Simulation summary

compound	symmetry	theory	result
L10 NiCu	P4/mmm	r2SCAN meta-GGA	net spin moment 0.18 μB per atom
intermetallic Mg2Ni3Zn	R-3m, rhombohedral	r2SCAN meta-GGA	ρ × λ (worst axis) 12.2 ×10⁻¹⁶ Ω m²